First-principles data

PW91 run on alpha-quartz SiO2 (P3221, #154), Al substituting for Si (Al_{Si}), site fraction 1/9 finished: net magnetic moment of the simulation cell (spin only) = 1 Bohr magnetons, max. atomic spin moment m_s = 0.134 Bohr magnetons
PET-OMat-S+D3(BJ) (machine-learned potential) run on ScSbSeTe2 (R3m, #160), neutral Se vacancy defect (v_{Se}), 35 atoms per supercell, pure elements as reference finished: formation enthalpy = 3.4 eV
PBE+D3(BJ) run on Al8Se7S (P3m1), Cl substituting for Se (site 4 of 7), 1 in 28 (remark: doubtful: the moment doesn't fit the electron count, so bands are partly filled on this k-mesh) finished: net magnetic moment of the simulation cell (spin only) = 0.791 Bohr magnetons, max. atomic spin moment m_s = 0.038 Bohr magnetons
PBE+D3(BJ) run on Ga2TeSe (R3m), sheet, 2 layers (remark: doubtful) finished: ionization potential (IP) = 5.4 eV
r²SCAN run on In5P4As (Imm2) finished: computed E_g^dir = 0.620 eV
WC run on Sr2CuO4, (001) film, about 12 Å thick (on the ordered crystal's own axes) (remark: doubtful) finished: N(E) within ~0.2 eV of E_F = 0.602 states/eV per atom
LDA run on ordered InSe0.5S0.5 (P3m1, #156), freestanding sheet, 2 ML finished: computed E_g^dir = 1.045 eV
TPSS run on Al4Ga2PAs2Sb3 (Pm, #6) (remark: doubtful: it includes the strain energy of another functional's geometry) finished: ΔH_f = -0.3 eV/atom
LDA run on 6H-ZnS (P63mc), (10-10) surface, 7.7 Å film finished: electron affinity (EA) = 4.1 eV; vs experiment: ZnS (phase not stated): electron affinity 3.9 eV (300 K)
PBE run on M-YTaO4 (C2/c), (010) surface, 5.5 Å film finished: electron affinity (EA) = 3.0 eV
PBE+D3 run on CaMg2Sb2(10-11) surface (P-3m1, #164), 7.1-Å-thick slab finished: electron affinity (EA) = 3.7 eV
LAK run on SnSSe(110) surface (Imma, #74), 8.0-Å-thick slab finished: electron affinity (EA) = 4.9 eV